Simulation summary

compound  space group  functional  result
Ho$_{3}$Tl$_{5}$  Cmcm, no. 63  DFT (r2SCAN)  stiffness matrix element C$_{44}$ 18.6 GPa; stiffness matrix element C$_{55}$ 20.1 GPa; stiffness matrix element C$_{66}$ 33.3 GPa
BaGeS3  P21/c  r2SCAN+rVV10  stiffness matrix element C$_{46}$ -4.8 GPa
Sc$_{6}$SeS$_{5}$  C2/m, no. 12  DFT (r2SCAN)  stiffness matrix element C$_{44}$ 80.4 GPa; stiffness matrix element C$_{55}$ 79.1 GPa; stiffness matrix element C$_{66}$ 56.7 GPa; stiffness matrix element C$_{15}$ -30.8 GPa; stiffness matrix element C$_{25}$ 30.2 GPa; stiffness matrix element C$_{35}$ 0.5 GPa
Cs$_{2}$MnP$_{2}$Se$_{6}$  P2$_{1}$/c, no. 14  r2SCAN+rVV10  stiffness matrix element C$_{44}$ 10.3 GPa; stiffness matrix element C$_{55}$ 3.2 GPa; stiffness matrix element C$_{66}$ 8.2 GPa; stiffness matrix element C$_{15}$ -3.9 GPa; stiffness matrix element C$_{25}$ 0.3 GPa; stiffness matrix element C$_{35}$ 1.1 GPa
ZrCr$_{2}$  I4$_{1}$/amd, no. 141  DFT (r2SCAN)  stiffness matrix element C$_{11}$ 172 GPa; stiffness matrix element C$_{12}$ 29.9 GPa; stiffness matrix element C$_{13}$ 44.7 GPa; stiffness matrix element C$_{33}$ 159 GPa; stiffness matrix element C$_{44}$ 38.3 GPa; stiffness matrix element C$_{66}$ 49.6 GPa
As$_{2}$P  Cm, no. 8  r2SCAN+rVV10  stiffness matrix element C$_{44}$ 41.6 GPa; stiffness matrix element C$_{55}$ 12.6 GPa; stiffness matrix element C$_{66}$ 11.1 GPa; stiffness matrix element C$_{15}$ 6.4 GPa; stiffness matrix element C$_{25}$ 1.5 GPa; stiffness matrix element C$_{35}$ 3.4 GPa
Mg$_{3}$Pt$_{3}$CuZn$_{2}$  P-62m, no. 189  DFT (r2SCAN)  stiffness matrix element C$_{11}$ 218 GPa; stiffness matrix element C$_{12}$ 115 GPa; stiffness matrix element C$_{13}$ 72.1 GPa; stiffness matrix element C$_{33}$ 272 GPa; stiffness matrix element C$_{44}$ 42.3 GPa
AgScF4  P21/c  DFT (r2SCAN)  stiffness matrix element C$_{44}$ 45.8 GPa; stiffness matrix element C$_{55}$ 12.1 GPa; stiffness matrix element C$_{66}$ 32.1 GPa; stiffness matrix element C$_{15}$ 12.1 GPa; stiffness matrix element C$_{25}$ 9.8 GPa; stiffness matrix element C$_{35}$ 16.2 GPa
Ta$_{2}$Pd$_{4}$Pt  C2/m, no. 12  DFT (r2SCAN)  stiffness matrix element C$_{11}$ 348 GPa; stiffness matrix element C$_{12}$ 197 GPa; stiffness matrix element C$_{13}$ 156 GPa; stiffness matrix element C$_{22}$ 318 GPa; stiffness matrix element C$_{23}$ 227 GPa; stiffness matrix element C$_{33}$ 305 GPa
HfTiN  C2/m, no. 12  DFT (r2SCAN)  stiffness matrix element C$_{11}$ 286 GPa; stiffness matrix element C$_{12}$ 125 GPa; stiffness matrix element C$_{13}$ 131 GPa; stiffness matrix element C$_{22}$ 385 GPa; stiffness matrix element C$_{23}$ 43.7 GPa; stiffness matrix element C$_{33}$ 377 GPa
praseodymium metaphosphate (PrP$_{3}$O$_{9}$)  C222$_{1}$, no. 20  DFT (r2SCAN)  stiffness matrix element C$_{44}$ 13.2 GPa; stiffness matrix element C$_{55}$ 19.9 GPa; stiffness matrix element C$_{66}$ 29.6 GPa
Y2Cr4Ga3C3  C2/c  DFT (r2SCAN)  stiffness matrix element C$_{44}$ 90.6 GPa; stiffness matrix element C$_{55}$ 88.2 GPa; stiffness matrix element C$_{66}$ 108 GPa; stiffness matrix element C$_{15}$ -0.3 GPa; stiffness matrix element C$_{25}$ 1.1 GPa; stiffness matrix element C$_{35}$ -1.0 GPa
CoAsO$_{4}$  C2/m, no. 12  r2SCAN+U+rVV10  stiffness matrix element C$_{11}$ 63.2 GPa; stiffness matrix element C$_{12}$ 38.9 GPa; stiffness matrix element C$_{13}$ 93.9 GPa; stiffness matrix element C$_{22}$ 443 GPa; stiffness matrix element C$_{23}$ 69.8 GPa; stiffness matrix element C$_{33}$ 312 GPa
MgTa$_{2}$(P$_{2}$O$_{7}$)$_{3}$  P2$_{1}$/c, no. 14  DFT (r2SCAN)  stiffness matrix element C$_{11}$ 125 GPa; stiffness matrix element C$_{12}$ -0.4 GPa; stiffness matrix element C$_{13}$ 27.9 GPa; stiffness matrix element C$_{22}$ 129 GPa; stiffness matrix element C$_{23}$ -21.5 GPa; stiffness matrix element C$_{33}$ 109 GPa
SrCa3Rh  P-1  DFT (r2SCAN)  stiffness matrix element C$_{44}$ 9.3 GPa; stiffness matrix element C$_{55}$ 8.9 GPa; stiffness matrix element C$_{66}$ 13.2 GPa; stiffness matrix element C$_{14}$ 3.5 GPa; stiffness matrix element C$_{15}$ -2.7 GPa; stiffness matrix element C$_{16}$ 0.4 GPa
Sr$_{2}$LaMg  P4mm, no. 99  DFT (r2SCAN)  stiffness matrix element C$_{11}$ 33.3 GPa; stiffness matrix element C$_{12}$ 11.1 GPa; stiffness matrix element C$_{13}$ 12.3 GPa; stiffness matrix element C$_{33}$ 25.3 GPa; stiffness matrix element C$_{44}$ 14.5 GPa; stiffness matrix element C$_{66}$ 14.9 GPa
Cu$_{3}$SiSeS$_{3}$  Cm, no. 8  DFT (r2SCAN)  stiffness matrix element C$_{11}$ 138 GPa; stiffness matrix element C$_{12}$ 46.0 GPa; stiffness matrix element C$_{13}$ 72.9 GPa; stiffness matrix element C$_{22}$ 133 GPa; stiffness matrix element C$_{23}$ 74.2 GPa; stiffness matrix element C$_{33}$ 117 GPa
CoZr$_{4}$S$_{8}$  C2/m, no. 12  DFT (r2SCAN)  stiffness matrix element C$_{11}$ 90.5 GPa; stiffness matrix element C$_{12}$ 27.3 GPa; stiffness matrix element C$_{13}$ 25.2 GPa; stiffness matrix element C$_{22}$ 146 GPa; stiffness matrix element C$_{23}$ 34.4 GPa; stiffness matrix element C$_{33}$ 147 GPa
AgZnAl$_{14}$  Amm2, no. 38  DFT (r2SCAN)  stiffness matrix element C$_{11}$ 144 GPa; stiffness matrix element C$_{12}$ 63.7 GPa; stiffness matrix element C$_{13}$ 63.5 GPa; stiffness matrix element C$_{22}$ 145 GPa; stiffness matrix element C$_{23}$ 70.3 GPa; stiffness matrix element C$_{33}$ 143 GPa
Ba5Ge2Te2  Cmce  r2SCAN+rVV10  stiffness matrix element C$_{44}$ 21.2 GPa; stiffness matrix element C$_{55}$ 17.7 GPa; stiffness matrix element C$_{66}$ 10.9 GPa
Ba$_{6}$Mg$_{5}$Ag  Cmmm, no. 65  DFT (r2SCAN)  stiffness matrix element C$_{44}$ 15.7 GPa; stiffness matrix element C$_{55}$ 15.9 GPa; stiffness matrix element C$_{66}$ 3.7 GPa
Mn$_{5}$O$_{8}$  C2/m, no. 12  r2SCAN+U  stiffness matrix element C$_{11}$ 118 GPa; stiffness matrix element C$_{12}$ 35.1 GPa; stiffness matrix element C$_{13}$ 16.9 GPa; stiffness matrix element C$_{22}$ 338 GPa; stiffness matrix element C$_{23}$ 57.6 GPa; stiffness matrix element C$_{33}$ 197 GPa
YTiC$_{2}$  P6$_{3}$/mmc, no. 194  DFT (r2SCAN)  stiffness matrix element C$_{11}$ 338 GPa; stiffness matrix element C$_{12}$ 109 GPa; stiffness matrix element C$_{13}$ 88.0 GPa; stiffness matrix element C$_{33}$ 351 GPa; stiffness matrix element C$_{44}$ 135 GPa
ordered Mg$_{0.8}$Zn$_{0.2}$Ag  P4/mmm, no. 123  DFT (r2SCAN)  stiffness matrix element C$_{11}$ 93.3 GPa; stiffness matrix element C$_{12}$ 67.8 GPa; stiffness matrix element C$_{13}$ 67.9 GPa; stiffness matrix element C$_{33}$ 91.4 GPa; stiffness matrix element C$_{44}$ 56.0 GPa; stiffness matrix element C$_{66}$ 56.8 GPa